First-principles data

Task: estimate the DFT (r2SCAN) result for TiSn3F12 (No. 2).
Answer: incompressibility 15 GPa

Q: What does r²SCAN+rVV10 give for WSi2N4 (No. 160)?
A: The incompressibility is 135 GPa.

Task: estimate the DFT (r2SCAN) result for Sr23O22(O2)2 (No. 47).
Answer: incompressibility 81 GPa

Q: What does r²SCAN+U give for MnGa3Al4O12 (No. 2)?
A: The incompressibility is 236 GPa.

Q: What does r²SCAN+rVV10 give for Bi4Sb3Br21 (No. 148)?
A: The incompressibility is 11 GPa.

Task: estimate the DFT (r2SCAN) result for Zr2Au2C (P-3m1).
Answer: incompressibility 141 GPa

Task: estimate the DFT (r2SCAN) result for CsEuF4 (Pnma).
Answer: incompressibility 62 GPa

Task: estimate the DFT (r2SCAN) result for Al2WO6 (No. 60).
Answer: incompressibility 238 GPa